{"formula": "SiC", "sg": "P3m1", "case": "(10-10) in-plane biaxial strain of +2.4%", "xc": "EDIP (force field)", "strain-induced change in total energy [meV atom⁻¹]": 17.63, "⟨σ∥⟩ (tension positive) [GPa]": 11.00}
{"formula": "zinc-blende AlP", "sg": "F-43m", "case": "-1% biaxial strain in the (110) plane", "xc": "PBE", "strain-induced change in total energy [meV atom⁻¹]": 2.323, "⟨σ∥⟩ (tension positive) [GPa]": -1.749}
{"formula": "Ga5InAs3Sb3", "sg": "Cm", "case": "[100]–[010] shear strain: +6.75%", "xc": "PBE+D3", "strain-induced change in total energy [meV atom⁻¹]": 10.28, "shear stress τ [GPa]": 1.759}
{"formula": "β-Ga2O3", "case": "ε_[010] = +1%, uniaxial", "xc": "PBEsol", "strain-induced change in total energy [meV atom⁻¹]": 0.786, "axial stress under uniaxial loading (tensile positive) [GPa]": 2.562}
{"formula": "Na4SeSO8", "sg": "F222", "case": "ε_[100] = -2.4%, uniaxial", "xc": "r2SCAN", "strain-induced change in total energy [meV atom⁻¹]": 1.731, "axial stress under uniaxial loading (tensile positive) [GPa]": -1.746}
{"formula": "orthorhombic ZnGeN2", "case": "(001) in-plane biaxial strain of -2%", "xc": "MACE-MPA-0 (machine-learned potential)", "strain-induced change in total energy [meV atom⁻¹]": 12.08, "⟨σ∥⟩ (tension positive) [GPa]": -8.401}
{"formula": "zinc-blende HfC", "case": "ε_[001] = +1.5%, uniaxial", "xc": "PBE", "strain-induced change in total energy [meV atom⁻¹]": 0.470, "axial stress under uniaxial loading (tensile positive) [GPa]": 0.726}
{"formula": "CaSrLi8B4O12", "sg": "P2/m", "case": "[001]–[010] shear strain: +4.5%", "xc": "MACE-MPA-0 (machine-learned potential)", "strain-induced change in total energy [meV atom⁻¹]": 2.043, "shear stress τ [GPa]": 1.359}
{"formula": "SnPbO3", "sg": "Amm2", "case": "ε_[001] = -2%, uniaxial", "xc": "PBE", "strain-induced change in total energy [meV atom⁻¹]": 2.927, "axial stress under uniaxial loading (tensile positive) [GPa]": -3.261}
{"formula": "Ga3PbCo3Mn", "sg": "R3", "case": "(0001) in-plane biaxial strain of -2%", "xc": "PET-OMat-S (machine-learned potential)", "remark": "doubtful: it relaxed to a cell whose proportions differ from the given one's by over 8%", "strain-induced change in total energy [meV atom⁻¹]": 3.231, "⟨σ∥⟩ (tension positive) [GPa]": -1.168}
{"formula": "tetragonal TiSrO3", "case": "(001) in-plane biaxial strain of -1%", "xc": "MACE-MPA-0+D3(BJ) (machine-learned potential)", "strain-induced change in total energy [meV atom⁻¹]": 2.376, "⟨σ∥⟩ (tension positive) [GPa]": -3.200}
{"formula": "trigonal Te", "sg": "P3221", "case": "-2.25% biaxial strain in the (0001) plane, other dimensions held", "xc": "PET-OMat-S+D3(BJ) (machine-learned potential)", "strain-induced change in total energy [meV atom⁻¹]": 7.095, "⟨σ∥⟩ (tension positive) [GPa]": -1.667}